Calculated properties

* Cu at the bcc Mo Σ13 (431)[1̄11] symmetric tilt boundary, solute replacing Mo at 1.7 Å from the GB plane, coverage of 1 atom per 1.01 nm²: r2SCAN meta-GGA (remark: this method missed its lab check) E_seg relative to a substitutional site in bulk Mo (negative if bound) -0.39 eV